monoclinic V₂SiO₆ (space group P2₁/c); r²SCAN+U; volume: 11 Å3/atom
monoclinic Au₅VO₄ (space group P2/c), without spin polarization; r²SCAN+U; volume: 16 Å3/atom
monoclinic ZnBe₃Mo₄N₈ (space group Cm); PBEsol; volume: 9 Å3/atom
LiFe2Al (space group I4/mmm); r²SCAN; volume: 12 Å3/atom
NbVO4F2 (space group Pna21); r²SCAN+rVV10; volume: 13 Å3/atom
monoclinic NiMnTi₂N₄ (space group P2/c); r²SCAN; volume: 10 Å3/atom
Te2Se2O3 (space group P212121); r²SCAN+rVV10; volume: 21 Å3/atom
Ir4Si3 (space group P-3m1); r²SCAN; volume: 15 Å3/atom
triclinic Zn₃O₂Te (space group P1); r²SCAN+rVV10; volume: 17 Å3/atom
orthorhombic Mo₅N₄ (space group Pmmn); r²SCAN; volume: 11 Å3/atom
tetragonal Ca₂ZrO₃ (space group P4/mmm); r²SCAN; volume: 16 Å3/atom
tetragonal Nb₅Co₄Ge (space group P4/mmm); r²SCAN; volume: 15 Å3/atom